DFT results

Task: estimate the B3LYP-D4/C-PCM with no outer waters result for the neutral complex [Hf(C4H5NO4)(OH)2(H2O)3] in water (dodecahedral, singlet, ligand bound by 1 amine N and 2 carboxyl O; ligand, in any protonation state: iminodiacetate).
Answer: shortest bond length from Hf to the ligand's carboxyl O 2.177 Å, longest bond length from Hf to the ligand's carboxyl O 2.196 Å, bond length from Hf to the ligand's amine N 2.468 Å, bond length from Hf to hydroxide 2.046 Å, shortest bond length from Hf to water 2.372 Å and longest bond length from Hf to water 2.382 Å

Q: What does B3LYP-D4/C-PCM with no outer waters give for aqueous [Hf(C2H4NO2)2(OH)3]⁻ (pentagonal bipyramidal, singlet, ligand bound by 2 amine N and 2 carboxyl O; ligand, in any protonation state: glycinate)?
A: The shortest bond length from Hf to the ligand's carboxyl O is 2.228 Å, the longest bond length from Hf to the ligand's carboxyl O is 2.253 Å, the shortest bond length from Hf to the ligand's amine N is 2.394 Å, the longest bond length from Hf to the ligand's amine N is 2.407 Å, the shortest bond length from Hf to hydroxide is 2.056 Å and the longest bond length from Hf to hydroxide is 2.072 Å.